Computed values

ordered Ba0.75Ca0.25O(100) slab [Amm2] / G0W0 from r²SCAN, with the vacuum from r²SCAN (remark: from the mean of two faces 0.8 eV apart; the crystal distorts in a learned potential) / one-shot GW electron affinity at the most stable facet: -0.09 eV / G0W0 ionization potential of the most stable surface: 4.28 eV
La4Y2O9(20-1) slab [C2/m] / G0W0 from r²SCAN, with the vacuum from r²SCAN (remark: edges about 0.5 eV higher on a face of like energy) / one-shot GW electron affinity at the most stable facet: 0.95 eV / G0W0 ionization potential of the most stable surface: 6.90 eV
V2W3O14(0001) slab [R-3m] / band alignment in G0W0 (on r²SCAN's bands) / one-shot GW electron affinity at the most stable facet: 7.30 eV
Y3AlO6(112) slab [P2_1/c] / G0W0 from r²SCAN, with the vacuum from r²SCAN / one-shot GW electron affinity at the most stable facet: 0.54 eV / G0W0 ionization potential of the most stable surface: 7.86 eV
ordered W0.5Mo0.5O3(010) slab [Pmn2_1] / band alignment in G0W0 (on r²SCAN's bands) / one-shot GW electron affinity at the most stable facet: 6.35 eV